Relaxed structures from a DFT study of the reaction NH3(g) → NH2* + H* (dissociative adsorption) at neighbouring atoms of two dimers in one row (bare Si and bare Si) on clean Si(001)-2×1

They can include metastable forms and reference structures, such as a clean host or a free molecule. Learned potentials proposed many of the starting structures, and made any amorphous part.

A slab (H35NSi112), relaxed in r2SCAN+rVV10 with the first 64 atoms held:
148
Lattice="15.3748 0 0 0 15.3748 0 0 0 25" pbc="T T F"
H 1.922 0.789 6
H 5.766 0.789 6
H 9.609 0.789 6
H 13.453 0.789 6
H 1.922 3.055 6
H 5.766 3.055 6
H 9.609 3.055 6
H 13.453 3.055 6
H 1.922 4.633 6
H 5.766 4.633 6
H 9.609 4.633 6
H 13.453 4.633 6
H 1.922 6.899 6
H 5.766 6.899 6
H 9.609 6.899 6
H 13.453 6.899 6
H 1.922 8.476 6
H 5.766 8.476 6
H 9.609 8.476 6
H 13.453 8.476 6
H 1.922 10.742 6
H 5.766 10.742 6
H 9.609 10.742 6
H 13.453 10.742 6
H 1.922 12.32 6
H 5.766 12.32 6
H 9.609 12.32 6
H 13.453 12.32 6
H 1.922 14.586 6
H 5.766 14.586 6
H 9.609 14.586 6
H 13.453 14.586 6
Si 1.922 1.922 6.968
Si 5.766 1.922 6.968
Si 9.609 1.922 6.968
Si 13.453 1.922 6.968
Si 1.922 5.766 6.968
Si 5.766 5.766 6.968
Si 9.609 5.766 6.968
Si 13.453 5.766 6.968
Si 1.922 9.609 6.968
Si 5.766 9.609 6.968
Si 9.609 9.609 6.968
Si 13.453 9.609 6.968
Si 1.922 13.453 6.968
Si 5.766 13.453 6.968
Si 9.609 13.453 6.968
Si 13.453 13.453 6.968
Si 0 1.922 8.327
Si 3.844 1.922 8.327
Si 7.687 1.922 8.327
Si 11.531 1.922 8.327
Si 0 5.766 8.327
Si 3.844 5.766 8.327
Si 7.687 5.766 8.327
Si 11.531 5.766 8.327
Si 0 9.609 8.327
Si 3.844 9.609 8.327
Si 7.687 9.609 8.327
Si 11.531 9.609 8.327
Si 0 13.453 8.327
Si 3.844 13.453 8.327
Si 7.687 13.453 8.327
Si 11.531 13.453 8.327
Si 3.88 0 9.695
Si 7.65 0 9.694
Si 11.568 0 9.679
Si 15.328 0 9.676
Si 3.89 3.843 9.673
Si 7.649 3.844 9.675
Si 11.569 3.841 9.691
Si 15.337 3.844 9.694
Si 3.88 7.687 9.692
Si 7.652 7.687 9.692
Si 11.576 7.687 9.671
Si 15.329 7.687 9.674
Si 3.89 11.532 9.673
Si 7.649 11.531 9.675
Si 11.569 11.533 9.691
Si 15.337 11.531 9.694
Si 1.902 0 10.942
Si 1.94 3.843 10.938
Si 9.599 3.843 10.942
Si 1.904 7.688 10.939
Si 9.629 7.686 10.937
Si 1.94 11.532 10.938
Si 9.599 11.529 10.943
Si 9.618 -0.001 10.952
Si 13.449 0 11.128
Si 5.768 3.843 11.123
Si 13.452 7.688 11.125
Si 5.768 11.532 11.124
Si 5.766 0 11.16
Si 13.451 3.845 11.158
Si 5.763 7.688 11.153
Si 13.451 11.53 11.158
Si 1.921 1.924 12.268
Si 9.602 1.924 12.276
Si 1.92 5.765 12.266
Si 9.611 5.763 12.257
Si 1.92 9.611 12.265
Si 9.611 9.609 12.258
Si 9.601 13.448 12.275
Si 1.921 13.452 12.269
Si 5.772 5.751 12.544
Si 13.441 5.78 12.55
Si 5.771 9.623 12.545
Si 13.441 9.595 12.55
Si 5.766 1.938 12.552
Si 13.447 1.91 12.551
Si 5.767 13.437 12.552
Si 13.446 13.465 12.551
Si 0.102 1.81 13.802
Si 11.419 1.816 13.806
Si 3.738 2.036 13.802
Si 7.787 2.041 13.816
Si 3.742 5.65 13.796
Si 7.818 5.684 13.762
Si 0.1 5.875 13.797
Si 11.415 5.896 13.806
Si 0.1 9.498 13.797
Si 11.415 9.481 13.805
Si 3.741 9.726 13.796
Si 7.817 9.691 13.765
Si 3.738 13.34 13.802
Si 7.788 13.334 13.815
Si 0.102 13.564 13.801
Si 11.418 13.561 13.807
Si 2.866 0 14.533
Si 8.658 0.001 14.543
Si 0.977 3.844 14.535
Si 10.55 3.86 14.523
Si 2.863 7.688 14.516
Si 0.977 11.53 14.535
Si 10.549 11.518 14.523
Si 8.528 7.686 14.775
Si 8.326 3.875 15.241
Si 0.646 7.686 15.247
Si 8.326 11.501 15.241
Si 0.643 -0.001 15.257
Si 10.88 0.002 15.255
Si 3.204 3.846 15.263
Si 10.878 7.689 15.289
Si 3.204 11.531 15.264
H 6.692 7.691 16.494
N 7.709 7.676 16.548
H 7.986 6.837 17.057
H 8.01 8.492 17.082

A slab (H35NSi112), relaxed in r2SCAN+rVV10 with the first 64 atoms held:
148
Lattice="15.3748 0 0 0 15.3748 0 0 0 25" pbc="T T F"
H 1.922 0.789 6
H 5.766 0.789 6
H 9.609 0.789 6
H 13.453 0.789 6
H 1.922 3.055 6
H 5.766 3.055 6
H 9.609 3.055 6
H 13.453 3.055 6
H 1.922 4.633 6
H 5.766 4.633 6
H 9.609 4.633 6
H 13.453 4.633 6
H 1.922 6.899 6
H 5.766 6.899 6
H 9.609 6.899 6
H 13.453 6.899 6
H 1.922 8.476 6
H 5.766 8.476 6
H 9.609 8.476 6
H 13.453 8.476 6
H 1.922 10.742 6
H 5.766 10.742 6
H 9.609 10.742 6
H 13.453 10.742 6
H 1.922 12.32 6
H 5.766 12.32 6
H 9.609 12.32 6
H 13.453 12.32 6
H 1.922 14.586 6
H 5.766 14.586 6
H 9.609 14.586 6
H 13.453 14.586 6
Si 1.922 1.922 6.968
Si 5.766 1.922 6.968
Si 9.609 1.922 6.968
Si 13.453 1.922 6.968
Si 1.922 5.766 6.968
Si 5.766 5.766 6.968
Si 9.609 5.766 6.968
Si 13.453 5.766 6.968
Si 1.922 9.609 6.968
Si 5.766 9.609 6.968
Si 9.609 9.609 6.968
Si 13.453 9.609 6.968
Si 1.922 13.453 6.968
Si 5.766 13.453 6.968
Si 9.609 13.453 6.968
Si 13.453 13.453 6.968
Si 0 1.922 8.327
Si 3.844 1.922 8.327
Si 7.687 1.922 8.327
Si 11.531 1.922 8.327
Si 0 5.766 8.327
Si 3.844 5.766 8.327
Si 7.687 5.766 8.327
Si 11.531 5.766 8.327
Si 0 9.609 8.327
Si 3.844 9.609 8.327
Si 7.687 9.609 8.327
Si 11.531 9.609 8.327
Si 0 13.453 8.327
Si 3.844 13.453 8.327
Si 7.687 13.453 8.327
Si 11.531 13.453 8.327
Si 3.88 0 9.695
Si 7.65 0 9.694
Si 11.568 0 9.678
Si 15.328 0 9.675
Si 3.89 3.843 9.674
Si 7.649 3.844 9.676
Si 11.568 3.842 9.693
Si 15.337 3.844 9.694
Si 3.88 7.687 9.692
Si 7.652 7.687 9.692
Si 11.576 7.687 9.671
Si 15.329 7.687 9.674
Si 3.89 11.532 9.673
Si 7.649 11.531 9.675
Si 11.57 11.534 9.69
Si 15.338 11.531 9.693
Si 1.903 0 10.942
Si 1.94 3.843 10.938
Si 9.598 3.846 10.945
Si 1.904 7.687 10.939
Si 9.629 7.686 10.937
Si 1.94 11.531 10.938
Si 9.6 11.531 10.941
Si 9.619 -0.001 10.951
Si 13.449 0 11.128
Si 5.769 3.844 11.125
Si 13.452 7.687 11.125
Si 5.768 11.532 11.123
Si 5.766 0 11.16
Si 13.451 3.845 11.158
Si 5.764 7.686 11.153
Si 13.452 11.531 11.157
Si 1.92 1.923 12.268
Si 9.604 1.924 12.274
Si 1.919 5.765 12.266
Si 9.608 5.766 12.263
Si 1.92 9.609 12.265
Si 9.614 9.611 12.253
Si 9.602 13.449 12.276
Si 1.92 13.451 12.268
Si 5.773 5.752 12.547
Si 5.771 9.623 12.542
Si 13.444 9.595 12.548
Si 5.766 1.937 12.552
Si 13.447 1.909 12.551
Si 13.441 5.78 12.55
Si 5.767 13.437 12.552
Si 13.447 13.466 12.551
Si 0.103 1.81 13.802
Si 11.419 1.815 13.806
Si 3.737 2.037 13.802
Si 7.789 2.038 13.813
Si 3.741 5.651 13.795
Si 7.816 5.683 13.774
Si 0.099 5.877 13.798
Si 11.416 5.896 13.807
Si 0.101 9.498 13.797
Si 11.417 9.482 13.802
Si 3.742 9.725 13.796
Si 7.82 9.69 13.754
Si 3.738 13.34 13.801
Si 7.787 13.331 13.817
Si 0.102 13.565 13.802
Si 11.419 13.561 13.808
Si 2.864 0.001 14.531
Si 0.976 3.844 14.534
Si 10.55 3.859 14.524
Si 2.862 7.688 14.518
Si 0.976 11.53 14.534
Si 10.552 11.517 14.522
Si 8.66 15.372 14.542
Si 8.529 7.691 14.776
Si 8.328 3.868 15.242
Si 8.328 11.495 15.238
Si 0.642 0 15.259
Si 10.882 0.001 15.257
Si 3.201 3.846 15.262
Si 0.644 7.687 15.251
Si 10.88 7.691 15.287
Si 3.202 11.531 15.261
H 6.709 7.649 16.52
N 7.722 7.747 16.555
H 7.938 8.644 16.994
H 8.096 7.003 17.143

A slab (H37NSi112), relaxed in r2SCAN+rVV10 with the first 64 atoms held:
150
Lattice="15.3748 0 0 0 15.3748 0 0 0 25" pbc="T T F"
H 1.922 0.789 6
H 5.766 0.789 6
H 9.609 0.789 6
H 13.453 0.789 6
H 1.922 3.055 6
H 5.766 3.055 6
H 9.609 3.055 6
H 13.453 3.055 6
H 1.922 4.633 6
H 5.766 4.633 6
H 9.609 4.633 6
H 13.453 4.633 6
H 1.922 6.899 6
H 5.766 6.899 6
H 9.609 6.899 6
H 13.453 6.899 6
H 1.922 8.476 6
H 5.766 8.476 6
H 9.609 8.476 6
H 13.453 8.476 6
H 1.922 10.742 6
H 5.766 10.742 6
H 9.609 10.742 6
H 13.453 10.742 6
H 1.922 12.32 6
H 5.766 12.32 6
H 9.609 12.32 6
H 13.453 12.32 6
H 1.922 14.586 6
H 5.766 14.586 6
H 9.609 14.586 6
H 13.453 14.586 6
Si 1.922 1.922 6.968
Si 5.766 1.922 6.968
Si 9.609 1.922 6.968
Si 13.453 1.922 6.968
Si 1.922 5.766 6.968
Si 5.766 5.766 6.968
Si 9.609 5.766 6.968
Si 13.453 5.766 6.968
Si 1.922 9.609 6.968
Si 5.766 9.609 6.968
Si 9.609 9.609 6.968
Si 13.453 9.609 6.968
Si 1.922 13.453 6.968
Si 5.766 13.453 6.968
Si 9.609 13.453 6.968
Si 13.453 13.453 6.968
Si 0 1.922 8.327
Si 3.844 1.922 8.327
Si 7.687 1.922 8.327
Si 11.531 1.922 8.327
Si 0 5.766 8.327
Si 3.844 5.766 8.327
Si 7.687 5.766 8.327
Si 11.531 5.766 8.327
Si 0 9.609 8.327
Si 3.844 9.609 8.327
Si 7.687 9.609 8.327
Si 11.531 9.609 8.327
Si 0 13.453 8.327
Si 3.844 13.453 8.327
Si 7.687 13.453 8.327
Si 11.531 13.453 8.327
Si 3.875 0.002 9.691
Si 7.653 0.002 9.695
Si 11.566 -0.001 9.68
Si 15.325 0 9.677
Si 3.894 3.843 9.675
Si 7.651 3.845 9.68
Si 11.564 3.842 9.695
Si 15.344 3.842 9.69
Si 3.876 7.686 9.689
Si 7.643 7.688 9.689
Si 11.563 7.69 9.676
Si 15.327 7.688 9.673
Si 3.892 11.531 9.673
Si 7.657 11.529 9.677
Si 11.575 11.53 9.69
Si 15.343 11.532 9.69
Si 1.901 0.001 10.941
Si 1.943 3.844 10.938
Si 1.902 7.686 10.937
Si 9.611 7.697 10.942
Si 1.943 11.531 10.938
Si 9.609 11.518 10.946
Si 9.597 3.852 10.96
Si 9.619 15.372 10.96
Si 5.761 0.009 11.149
Si 5.771 3.848 11.13
Si 13.458 3.835 11.147
Si 13.446 7.69 11.12
Si 5.773 11.529 11.119
Si 13.446 15.371 11.132
Si 5.757 7.68 11.151
Si 13.462 11.536 11.152
Si 1.924 1.925 12.268
Si 9.606 1.925 12.291
Si 1.925 5.766 12.266
Si 9.576 5.783 12.266
Si 1.921 9.607 12.263
Si 9.612 9.604 12.274
Si 9.641 13.439 12.263
Si 1.921 13.452 12.266
Si 13.468 5.771 12.528
Si 5.763 9.619 12.537
Si 13.458 9.6 12.54
Si 5.754 13.446 12.529
Si 5.767 1.938 12.554
Si 13.451 1.909 12.554
Si 5.78 5.751 12.556
Si 13.442 13.464 12.558
Si 0.107 1.809 13.802
Si 11.43 1.805 13.824
Si 3.738 2.041 13.805
Si 7.785 2.047 13.83
Si 3.744 5.652 13.797
Si 7.81 5.73 13.807
Si 11.432 5.808 13.752
Si 0.109 5.876 13.797
Si 0.107 9.495 13.798
Si 7.798 9.611 13.771
Si 11.423 9.6 13.773
Si 3.739 9.719 13.794
Si 3.738 13.344 13.798
Si 7.792 13.411 13.753
Si 11.407 13.504 13.804
Si 0.103 13.56 13.798
Si 2.867 0.004 14.533
Si 8.703 0.032 14.543
Si 0.984 3.842 14.532
Si 10.509 3.818 14.541
Si 2.859 7.685 14.524
Si 0.982 11.529 14.531
Si 8.363 7.693 15.025
Si 10.777 7.691 14.999
Si 8.445 11.521 15
Si 10.849 11.539 14.986
Si 8.297 3.882 15.243
Si 10.916 15.346 15.239
Si 3.206 3.85 15.267
Si 0.637 7.686 15.261
Si 3.207 11.53 15.253
Si 0.644 15.371 15.253
H 11.332 7.667 16.385
H 11.37 11.522 16.385
H 7.888 11.552 16.382
N 7.819 7.858 16.657
H 6.885 8.197 16.834
H 8.069 7.151 17.334

A slab (H35NSi112), relaxed in r2SCAN+rVV10 with the first 64 atoms held:
148
Lattice="15.3748 0 0 0 15.3748 0 0 0 25" pbc="T T F"
H 1.922 0.789 6
H 5.766 0.789 6
H 9.609 0.789 6
H 13.453 0.789 6
H 1.922 3.055 6
H 5.766 3.055 6
H 9.609 3.055 6
H 13.453 3.055 6
H 1.922 4.633 6
H 5.766 4.633 6
H 9.609 4.633 6
H 13.453 4.633 6
H 1.922 6.899 6
H 5.766 6.899 6
H 9.609 6.899 6
H 13.453 6.899 6
H 1.922 8.476 6
H 5.766 8.476 6
H 9.609 8.476 6
H 13.453 8.476 6
H 1.922 10.742 6
H 5.766 10.742 6
H 9.609 10.742 6
H 13.453 10.742 6
H 1.922 12.32 6
H 5.766 12.32 6
H 9.609 12.32 6
H 13.453 12.32 6
H 1.922 14.586 6
H 5.766 14.586 6
H 9.609 14.586 6
H 13.453 14.586 6
Si 1.922 1.922 6.968
Si 5.766 1.922 6.968
Si 9.609 1.922 6.968
Si 13.453 1.922 6.968
Si 1.922 5.766 6.968
Si 5.766 5.766 6.968
Si 9.609 5.766 6.968
Si 13.453 5.766 6.968
Si 1.922 9.609 6.968
Si 5.766 9.609 6.968
Si 9.609 9.609 6.968
Si 13.453 9.609 6.968
Si 1.922 13.453 6.968
Si 5.766 13.453 6.968
Si 9.609 13.453 6.968
Si 13.453 13.453 6.968
Si 0 1.922 8.327
Si 3.844 1.922 8.327
Si 7.687 1.922 8.327
Si 11.531 1.922 8.327
Si 0 5.766 8.327
Si 3.844 5.766 8.327
Si 7.687 5.766 8.327
Si 11.531 5.766 8.327
Si 0 9.609 8.327
Si 3.844 9.609 8.327
Si 7.687 9.609 8.327
Si 11.531 9.609 8.327
Si 0 13.453 8.327
Si 3.844 13.453 8.327
Si 7.687 13.453 8.327
Si 11.531 13.453 8.327
Si 3.873 0.003 9.69
Si 7.649 0.001 9.692
Si 11.564 -0.001 9.681
Si 15.325 0.001 9.675
Si 3.892 3.843 9.674
Si 7.648 3.845 9.678
Si 11.563 3.842 9.695
Si 15.345 3.842 9.689
Si 3.877 7.686 9.688
Si 7.647 7.688 9.693
Si 11.562 7.69 9.678
Si 15.329 7.688 9.672
Si 3.892 11.531 9.672
Si 7.661 11.528 9.681
Si 11.574 11.529 9.692
Si 15.345 11.532 9.689
Si 1.899 0.001 10.941
Si 1.943 3.843 10.94
Si 1.904 7.687 10.937
Si 1.944 11.533 10.937
Si 9.594 3.848 10.955
Si 9.614 7.692 10.954
Si 9.613 11.512 10.959
Si 9.614 15.369 10.956
Si 5.758 0.011 11.146
Si 13.447 -0.001 11.129
Si 5.769 3.847 11.128
Si 13.459 3.835 11.145
Si 13.448 7.69 11.118
Si 5.773 11.531 11.118
Si 5.757 7.68 11.15
Si 13.464 11.538 11.15
Si 1.921 1.923 12.269
Si 9.602 1.921 12.282
Si 1.927 5.767 12.265
Si 9.574 5.775 12.274
Si 1.925 9.609 12.261
Si 9.609 9.598 12.298
Si 9.637 13.439 12.268
Si 1.922 13.453 12.266
Si 13.477 5.771 12.524
Si 5.758 9.62 12.534
Si 13.473 9.601 12.535
Si 5.751 13.45 12.526
Si 5.766 1.938 12.552
Si 13.452 1.91 12.551
Si 5.778 5.751 12.554
Si 13.45 13.467 12.554
Si 0.105 1.807 13.805
Si 11.426 1.814 13.809
Si 3.738 2.038 13.803
Si 7.784 2.051 13.824
Si 3.745 5.654 13.797
Si 7.804 5.725 13.807
Si 11.449 5.805 13.754
Si 0.113 5.875 13.797
Si 0.115 9.497 13.798
Si 7.782 9.612 13.779
Si 11.454 9.602 13.784
Si 3.738 9.722 13.795
Si 3.738 13.345 13.798
Si 7.785 13.418 13.753
Si 11.418 13.528 13.798
Si 0.106 13.564 13.801
Si 2.864 0.004 14.534
Si 8.701 0.037 14.537
Si 0.983 3.84 14.533
Si 10.511 3.827 14.536
Si 2.863 7.686 14.526
Si 0.987 11.532 14.533
Si 10.746 7.689 14.936
Si 10.828 11.551 14.913
Si 8.338 7.689 15.022
Si 8.439 11.526 14.995
Si 8.297 3.881 15.245
Si 10.915 15.364 15.236
Si 3.205 3.849 15.261
Si 0.641 7.686 15.259
Si 3.213 11.532 15.258
Si 0.642 15.371 15.262
H 7.903 11.561 16.385
N 7.789 7.839 16.65
H 6.882 8.24 16.833
H 7.995 7.107 17.315
